TaWN₂ in Imm2, (1 0 0) slab, 7.3 Å film | PBEsol (remark: doubtful: it includes the strain energy of another functional's geometry) | E_surf: 2.83 J m⁻²
SnGeS₂Se₂ in C2/m, freestanding sheet, 2 layers | r²SCAN+D3(BJ) | conduction band minimum below the vacuum level: 5.62 eV